{"compound": "tungsten disulfide", "space_group": "R-3m, rhombohedral", "method": "r²SCAN+D3(BJ)", "density of states within about 0.4 eV of the Fermi energy [states/eV per atom]": 0.393, "highest zone-center phonon frequency of the computed cell [cm⁻¹]": 386.5}
{"compound": "SrCu3Ag2", "space_group": "Imm2, orthorhombic", "method": "DFT-r2SCAN", "density of states within about 0.4 eV of the Fermi energy [states/eV per atom]": 0.382, "highest zone-center phonon frequency of the computed cell [cm⁻¹]": 232.3, "energy of mixing ΔE_mix (reference states: SrAg5 and SrCu5, both in space group F-43m) [meV per atom]": 61.21}
{"compound": "Rh2Co4AlGa5", "space_group": "I4/mmm, tetragonal", "method": "DFT-HSE06", "density of states within about 0.4 eV of the Fermi energy [states/eV per atom]": 0.292, "spin polarization ratio near the Fermi energy [%]": -30.21, "largest single-site spin moment (m_max) [Bohr magnetons]": 1.373}
{"compound": "MnRh", "space_group": "Pmma", "method": "DFT-PBEsol", "density of states within about 0.4 eV of the Fermi energy [states/eV per atom]": 1.027, "highest zone-center phonon frequency of the computed cell [cm⁻¹]": 266.6, "largest single-site spin moment (m_max) [Bohr magnetons]": 2.249, "experimental value": "MnRh (tetragonal CuAu (L1_0) type, P4/mmm): ordered moment = 2.3 μB (for Mn, 77 K, neutron diffraction)"}
{"compound": "La4Pt4SbP3", "space_group": "Imm2, orthorhombic", "method": "DFT-PBEsol", "density of states within about 0.4 eV of the Fermi energy [states/eV per atom]": 0.436}
{"compound": "CaYIr2Al", "space_group": "C2, monoclinic", "method": "PBEsol+SOC", "density of states within about 0.4 eV of the Fermi energy [states/eV per atom]": 0.511}
{"compound": "ScNi3B2", "space_group": "P6/mmm, hexagonal", "method": "r²SCAN-L", "density of states within about 0.4 eV of the Fermi energy [states/eV per atom]": 0.641}
{"compound": "Ir6Zn3ZrAl2", "space_group": "Immm, orthorhombic", "system": "(100) biaxial strain, ε = -1.5%", "method": "r²SCAN+SOC", "density of states within about 0.4 eV of the Fermi energy [states/eV per atom]": 0.227}
{"compound": "VSe", "space_group": "Pnma", "method": "DFT-PBEsol", "density of states within about 0.4 eV of the Fermi energy [states/eV per atom]": 0.889}
{"compound": "A15 Nb3Pt", "method": "DFT-PBEsol", "density of states within about 0.4 eV of the Fermi energy [states/eV per atom]": 1.087}
{"compound": "SmNi2P2", "space_group": "Fmmm", "system": "+3% biaxial strain in the (001) plane", "method": "DFT-PBEsol", "density of states within about 0.4 eV of the Fermi energy [states/eV per atom]": 1.775, "largest single-site spin moment (m_max) [Bohr magnetons]": 5.451, "E_strain [meV per atom]": 18.01, "mean biaxial stress (tension positive) [GPa]": 6.527}
{"compound": "In6N2P2SbAs", "space_group": "P1", "method": "r²SCAN+SOC", "density of states within about 0.4 eV of the Fermi energy [states/eV per atom]": 0.056}
{"compound": "Hf2ZrIr6Pt3", "space_group": "C2/m, monoclinic", "system": "(001) plane strained biaxially by +1.5%, remaining dimensions unchanged", "method": "DFT-r2SCAN", "density of states within about 0.4 eV of the Fermi energy [states/eV per atom]": 0.504, "E_strain [meV per atom]": 14.51, "mean biaxial stress (tension positive) [GPa]": 9.533}
{"compound": "MnCu", "space_group": "P4/mmm, tetragonal", "system": "at the lattice parameters of MnPd", "method": "DFT (LDA)", "density of states within about 0.4 eV of the Fermi energy [states/eV per atom]": 0.786, "largest single-site spin moment (m_max) [Bohr magnetons]": 3.347}
{"compound": "Au6Zn2Cu", "space_group": "P-1, triclinic", "method": "DFT (LDA)", "density of states within about 0.4 eV of the Fermi energy [states/eV per atom]": 0.273}
{"compound": "Cd2SeO", "space_group": "Cm, monoclinic", "method": "DFT-PBEsol", "density of states within about 0.4 eV of the Fermi energy [states/eV per atom]": 0.136}
{"compound": "Mg2Y6Ga3Si", "space_group": "I4mm", "method": "HSE12+SOC", "density of states within about 0.4 eV of the Fermi energy [states/eV per atom]": 0.431}
{"compound": "Fe3N2", "space_group": "I4/mmm, tetragonal", "system": "+0.75% strain applied along the [100] axis", "method": "DFT-HSE06", "remark": "not the ground state", "density of states within about 0.4 eV of the Fermi energy [states/eV per atom]": 0.326, "largest single-site spin moment (m_max) [Bohr magnetons]": 3.767, "E_strain [meV per atom]": 0.528, "uniaxial stress (tension positive) [GPa]": 2.019}
{"compound": "CaCoAgGe2", "space_group": "F222, orthorhombic", "method": "DFT-PBEsol", "density of states within about 0.4 eV of the Fermi energy [states/eV per atom]": 0.674, "spin polarization ratio near the Fermi energy [%]": -23.28, "highest zone-center phonon frequency of the computed cell [cm⁻¹]": 243.1, "largest single-site spin moment (m_max) [Bohr magnetons]": 0.940}
{"compound": "Ti2ZnN", "space_group": "C2/m", "method": "DFT-r2SCAN", "density of states within about 0.4 eV of the Fermi energy [states/eV per atom]": 0.547}
{"compound": "Ta8ZrNb3", "space_group": "C2/m, monoclinic", "method": "DFT-r2SCAN", "density of states within about 0.4 eV of the Fermi energy [states/eV per atom]": 1.339, "Voigt–Reuss–Hill shear modulus [GPa]": 46.41, "Hill Young's modulus E_H [GPa]": 128.2, "highest zone-center phonon frequency of the computed cell [cm⁻¹]": 188.2, "energy of mixing ΔE_mix (reference states: Ta2Nb and Ta2Zr, both in space group I4/mmm) [meV per atom]": 18.04, "Poisson's ratio ν_H in the Hill approximation": 0.381}
{"compound": "Ta3Rh5", "space_group": "Cmmm, orthorhombic", "method": "DFT-HSE06", "density of states within about 0.4 eV of the Fermi energy [states/eV per atom]": 0.490}
{"compound": "La2W4SiGe3C2", "space_group": "I4mm, tetragonal", "system": "-0.8% strain applied along the [110] axis", "method": "DFT-HSE06", "density of states within about 0.4 eV of the Fermi energy [states/eV per atom]": 0.296, "E_strain [meV per atom]": 1.318, "uniaxial stress (tension positive) [GPa]": -3.275}
{"compound": "Pt2SSeTe2", "space_group": "Cm", "method": "rVV10", "density of states within about 0.4 eV of the Fermi energy [states/eV per atom]": 0.340}
{"compound": "Zr2Ge", "space_group": "P4/nmm, tetragonal", "method": "DFT-PBEsol", "density of states within about 0.4 eV of the Fermi energy [states/eV per atom]": 0.694}
{"compound": "Ga2AlN2As", "space_group": "P3m1, trigonal", "method": "WC", "density of states within about 0.4 eV of the Fermi energy [states/eV per atom]": 0.142}
{"compound": "MgOsO4", "space_group": "P2/c", "method": "DFT-r2SCAN", "density of states within about 0.4 eV of the Fermi energy [states/eV per atom]": 0.539, "highest zone-center phonon frequency of the computed cell [cm⁻¹]": 849.5}
{"compound": "Pt4Al", "space_group": "I4/m", "method": "DFT-HSE06", "density of states within about 0.4 eV of the Fermi energy [states/eV per atom]": 0.686, "highest zone-center phonon frequency of the computed cell [cm⁻¹]": 227.3}
{"compound": "CuAu-I-type MnPd", "method": "v2-sregTM", "density of states within about 0.4 eV of the Fermi energy [states/eV per atom]": 0.406, "largest single-site spin moment (m_max) [Bohr magnetons]": 3.912, "experimental value": "MnPd (CuAuI type, P4/mmm): ordered moment = 4.4 μB (for Mn, 298 K, neutron diffraction)"}
{"compound": "LaAg2Si2", "space_group": "Fmmm, orthorhombic", "method": "DFT (LDA)", "density of states within about 0.4 eV of the Fermi energy [states/eV per atom]": 0.265}
{"compound": "HfZr2O3", "space_group": "P-62c, hexagonal", "method": "DFT-PBEsol", "density of states within about 0.4 eV of the Fermi energy [states/eV per atom]": 0.084, "Voigt–Reuss–Hill shear modulus [GPa]": 129.4, "Hill Young's modulus E_H [GPa]": 324.5, "highest zone-center phonon frequency of the computed cell [cm⁻¹]": 553.2, "energy of mixing ΔE_mix (reference states: ZrO and HfO, both in space group P-62m) [meV per atom]": 6.768, "Poisson's ratio ν_H in the Hill approximation": 0.254}
{"compound": "Ge2SSe3", "space_group": "P-3m1, trigonal", "method": "DFT (LDA)", "density of states within about 0.4 eV of the Fermi energy [states/eV per atom]": 0.340}